Computed values

compound, symmetry, case, method, remark, result
Ti3AuC, Pm-3m, -, r2SCAN+SOC, -, density of states within about 0.4 eV of the Fermi level 0.592 states/eV per atom
(0001) scandium sesquitelluride surface, R3̄c, 13.2 Å thick layer, HSE06 hybrid DFT, -, ionization potential 6.1 eV
Pu3Ga, Pm-3m, -, EV93, not the ground state, magnetic moment 4.2 μB/atom
ZrPt₅As, P4/mmm, "Si replacing As, 1 of 4 replaced", r2SCAN meta-GGA, -, substitution energy -1.6 eV
(010) IrRhAl₄ surface, C2/m, 7.1 Å thick layer, HSE06 hybrid DFT, -, density of states within about 0.2 eV of the Fermi level 0.308 states/eV per atom
Sc₄BiSe₃, Pmmm, -, optPBE-vdW, -, density of states within about 0.4 eV of the Fermi level 0.628 states/eV per atom
VWMoRu, F-43m, "(110) surface, 4.3 Å film", HSE06 hybrid DFT, doubtful: it includes the strain energy of another functional's geometry, surface energy 2.9 J/m2
Sc₂GeSe, R3̄m, "neutral B interstitial, 28 atoms per supercell", DFT (PBEsol), -, density of states within about 0.4 eV of the Fermi level 0.302 states/eV per atom
zinc indium selenide, I4₁/amd, "Ga replacing Zn, 1 of 4 replaced", r2SCAN meta-GGA, -, substitution energy 0.8 eV
CrRuFeGe, R3m, "neutral Fe-on-Cr antisite defect, 32-site supercell, all Δμ = 0 relative to the elemental phases", r2SCAN meta-GGA, doubtful, formation energy -0.1 eV
NbW₆CN₆, P3m1, "As replacing N (site 4 of 6), 4.17% As doping", r2SCAN meta-GGA, "doubtful: the cells may differ in a second way, such as a distortion that only some of them made, so their differences needn't come from the stated change", lattice constant a 2.875 Å; lattice constant c 21.17 Å; mean distance from the doped site to its 6 nearest neighbours 2.595 Å; change in volume per atom 5.123 %
TbIr2B2, Fddd, "(100) surface, 4.4 Å film", r2SCAN meta-GGA, -, density of states within about 0.2 eV of the Fermi level 0.389 states/eV per atom; spin polarisation near the Fermi level -26.67 %; largest spin moment on one atom 6.002 μB